Calculated properties

According to r²SCAN, MgTa4H6 (R-3m) has a mass per unit volume of 11.48 g/cm³, an energy relative to the most stable decomposition products of 202 meV/atom, a crystal binding energy relative to isolated atoms of 4.34 eV per atom and a N(EF) of 0.28 per eV per atom.
At the r²SCAN+rVV10 level, BaHf2S4 (P2/m) shows a net spin moment of 0.00 μ_B/atom.
According to r²SCAN, NaMgPO4 (P21/c) has an electronic part of the relative permittivity (εel) of 2.20.
According to r²SCAN, from the optical spectrum, ThNi2Si2 (I4/mmm) has an intraband plasma frequency of 4.74 eV.
According to anisotropic Eliashberg theory in PBEsol, ThAuGe (P3m1) has an anisotropic Eliashberg Tc of 3.3 K.
According to derived from HSE06 and from r²SCAN's bands fitted to HSE06's (with spin-orbit coupling), Mg2GeO4 (Pnma) (temperature: 300, bands: hse06, carriers: electrons, doping: 19) has a computed electronic band gap Eg with SOC included of 5.50 eV. When Mg2GeO4 (spinel, Fd-3m) is measured, the optical gap is 5.1 eV (film, spectroscopic ellipsometry).
According to HSE06, Ta2Pt2GaAl (P-4m2) has an electronic part of the relative permittivity (εel) of 17.20, a lowest optical phonon frequency ω_opt(Γ) of 121 cm^-1 and a frequency of the highest optical mode at the Γ point (LO–TO splitting included) of 324 cm^-1.
At the time-dependent r²SCAN level, Ba2AlNbO6 (Fm-3m) shows a main EELS peak energy (TDDFT) of 28.1 eV.
According to r²SCAN, BeCoF6 (R-3) has a net spin moment of 0.00 μ_B/atom.
According to r²SCAN, Hf2N (P-3m1) has a mass per unit volume of 13.25 g/cm³, an energy relative to the most stable decomposition products of -2 meV/atom, a crystal binding energy relative to isolated atoms of 7.20 eV per atom and a N(EF) of 0.71 per eV per atom.
At the r²SCAN+rVV10 level, Tl2(IO3)3 (P-1) shows a mass per unit volume of 6.54 g/cm³, an energy relative to the most stable decomposition products of -12 meV/atom and a crystal binding energy relative to isolated atoms of 3.02 eV per atom.
According to r²SCAN, La2Yb (Immm) has a mass per unit volume of 6.91 g/cm³, a crystal binding energy relative to isolated atoms of 3.27 eV per atom and a N(EF) of 1.86 per eV per atom.
According to r²SCAN+rVV10, SrNiIn4 (Cmcm) has a mass per unit volume of 7.27 g/cm³, an energy relative to the most stable decomposition products of 11 meV/atom, a crystal binding energy relative to isolated atoms of 3.31 eV per atom and a N(EF) of 0.36 per eV per atom.
According to phonons alone in r²SCAN, at 300 K, ZrGa2Al (I4/mmm) has a mean free path of conduction electrons at 300 K with the r2SCAN meta-GGA of 17.7 nm.
According to r²SCAN, Sb2S3 (P2_1/m) has an electronic part of the relative permittivity (εel) of 9.56, a lowest optical phonon frequency ω_opt(Γ) of 41 cm^-1, a frequency of the highest optical mode at the Γ point (LO–TO splitting included) of 353 cm^-1 and an average polar-mode frequency ⟨ω⟩ of 53 cm^-1. Experiment gives Sb2S3 (orthorhombic, Pnma) an electronic permittivity of 7.2 (in the basal plane).
At the r²SCAN level, Mg3Hg2Ga (Pmma) shows a mean atomic volume of 19.9 Å³ per atom.